DFT results

r2SCAN predicts that LuCuAs2 (P4/nmm, No. 129) has an ε_2^inter(3 eV) of 13 and an ε_2^inter(5 eV) of 8.3.
r2SCAN+rVV10 predicts that TiTeS (P21/m) has an ε_2^inter(0.5 eV) of 17, an ε_2^inter(0.75 eV) of 27, an ε_2^inter(1 eV) of 20, an ε_2^inter(1.25 eV) of 17, an ε_2^inter(1.5 eV) of 19 and an ε_2^inter(2 eV) of 9.1.
r2SCAN predicts that Ba2Ag4Zn3Sn (P-4m2, No. 115) has an ε_2^inter(0.5 eV) of 84, an ε_2^inter(0.75 eV) of 62, an ε_2^inter(1 eV) of 40, an ε_2^inter(1.25 eV) of 31, an ε_2^inter(1.5 eV) of 32 and an ε_2^inter(2 eV) of 15.
r2SCAN predicts that Pd8SnBi2 (Immm, No. 71) has an ε_2^inter(0.5 eV) of 81, an ε_2^inter(0.75 eV) of 47, an ε_2^inter(1 eV) of 35, an ε_2^inter(1.25 eV) of 29, an ε_2^inter(1.5 eV) of 24 and an ε_2^inter(2 eV) of 19.
r2SCAN gives Sc7Ir2S2 (Imm2, No. 44) an ε_2^inter(0.5 eV) of 52, an ε_2^inter(0.75 eV) of 41, an ε_2^inter(1 eV) of 35, an ε_2^inter(1.25 eV) of 27, an ε_2^inter(1.5 eV) of 20 and an ε_2^inter(2 eV) of 13.
r2SCAN gives CaZr4N5 (Immm) an ε_2^inter(3 eV) of 1.6 and an ε_2^inter(5 eV) of 5.8.
r2SCAN gives Rh3Ir2Zn (P4/mmm) an ε_2^inter(0.5 eV) of 176, an ε_2^inter(0.75 eV) of 97, an ε_2^inter(1 eV) of 68, an ε_2^inter(1.25 eV) of 52, an ε_2^inter(1.5 eV) of 45 and an ε_2^inter(2 eV) of 40.
r2SCAN gives Mg3Zn4 (P63/m, No. 176) an ε_2^inter(3 eV) of 6.9 and an ε_2^inter(5 eV) of 1.2.
r2SCAN gives ZrTi2Pd (P4/mmm) an ε_2^inter(3 eV) of 14 and an ε_2^inter(5 eV) of 10.
r2SCAN gives Ca4PtGe3 (Pmm2, No. 25) an ε_2^inter(3 eV) of 11 and an ε_2^inter(5 eV) of 7.0.
r2SCAN gives BaCu4Ga4 (I4/m) an ε_2^inter(0.5 eV) of 56, an ε_2^inter(0.75 eV) of 53, an ε_2^inter(1 eV) of 43, an ε_2^inter(1.25 eV) of 40, an ε_2^inter(1.5 eV) of 37 and an ε_2^inter(2 eV) of 29.
r2SCAN predicts that Pd7ZnSb2As2 (I4/mmm, No. 139) has an ε_2^inter(3 eV) of 9.5 and an ε_2^inter(5 eV) of 4.5.
r2SCAN gives Zr5Ni2Pt (I4/mcm, No. 140) an ε_2^inter(3 eV) of 15 and an ε_2^inter(5 eV) of 10.
r2SCAN gives Ag2Zn3Al (C2/c, No. 15) an ε_2^inter(0.5 eV) of 109, an ε_2^inter(0.75 eV) of 68, an ε_2^inter(1 eV) of 55, an ε_2^inter(1.25 eV) of 46, an ε_2^inter(1.5 eV) of 35 and an ε_2^inter(2 eV) of 18.
r2SCAN gives ordered LaPd2In0.5Ga0.5 (P-3m1, No. 164) an ε_2^inter(0.5 eV) of 74, an ε_2^inter(0.75 eV) of 37, an ε_2^inter(1 eV) of 20, an ε_2^inter(1.25 eV) of 13, an ε_2^inter(1.5 eV) of 11 and an ε_2^inter(2 eV) of 7.5.
r2SCAN gives Zr2Ir4Zn3 (C2/m) an ε_2^inter(0.5 eV) of 83, an ε_2^inter(0.75 eV) of 67, an ε_2^inter(1 eV) of 41, an ε_2^inter(1.25 eV) of 27, an ε_2^inter(1.5 eV) of 23 and an ε_2^inter(2 eV) of 22.
r2SCAN predicts that La2Cu2Ga (Cmmm, No. 65) has an ε_2^inter(0.5 eV) of 83, an ε_2^inter(0.75 eV) of 68, an ε_2^inter(1 eV) of 35, an ε_2^inter(1.25 eV) of 23, an ε_2^inter(1.5 eV) of 20 and an ε_2^inter(2 eV) of 19.
r2SCAN predicts that TaMo3Ga2C2 (P3m1, No. 156) has an ε_2^inter(3 eV) of 19 and an ε_2^inter(5 eV) of 8.9.
r2SCAN gives Mg3Pd4Ga2 (P-3m1, No. 164) an ε_2^inter(3 eV) of 7.7 and an ε_2^inter(5 eV) of 6.3.
r2SCAN gives La2Ga3Si (P-6m2, No. 187) an ε_2^inter(0.5 eV) of 3.8, an ε_2^inter(0.75 eV) of 5.6, an ε_2^inter(1 eV) of 17, an ε_2^inter(1.25 eV) of 24, an ε_2^inter(1.5 eV) of 29 and an ε_2^inter(2 eV) of 19.
r2SCAN predicts that Y2CrAgC (P4/mmm, No. 123) has an ε_2^inter(0.5 eV) of 19, an ε_2^inter(0.75 eV) of 20, an ε_2^inter(1 eV) of 19, an ε_2^inter(1.25 eV) of 16, an ε_2^inter(1.5 eV) of 17 and an ε_2^inter(2 eV) of 11.
r2SCAN predicts that Sc3Hf2Cu3 (Immm, No. 71) has an ε_2^inter(0.5 eV) of 79, an ε_2^inter(0.75 eV) of 45, an ε_2^inter(1 eV) of 28, an ε_2^inter(1.25 eV) of 22, an ε_2^inter(1.5 eV) of 20 and an ε_2^inter(2 eV) of 14.
r2SCAN gives Ni6GaGe (P4/mmm, No. 123) an ε_2^inter(0.5 eV) of 29, an ε_2^inter(0.75 eV) of 74, an ε_2^inter(1 eV) of 83, an ε_2^inter(1.25 eV) of 71, an ε_2^inter(1.5 eV) of 50 and an ε_2^inter(2 eV) of 27.
r2SCAN gives Gd2Ag (I4/mmm, No. 139) an ε_2^inter(3 eV) of 9.2 and an ε_2^inter(5 eV) of 4.7.